Calculated properties

At the transition-state theory on RPBE with r2SCAN+rVV10's prefactor level, a single Ge adatom on Cu(110) (remark: the same calculation in r2SCAN+rVV10 missed its lab check on barriers) shows a jump rate per path along the easiest diffusion direction at 25 °C of 6.6e+07 s⁻¹, a jump rate per path along the easiest diffusion direction at 100 °C of 5.5e+08 s⁻¹, a jump rate per path along the easiest diffusion direction at 250 °C of 6.1e+09 s⁻¹ and a jump rate per path along the easiest diffusion direction at 400 °C of 2.3e+10 s⁻¹.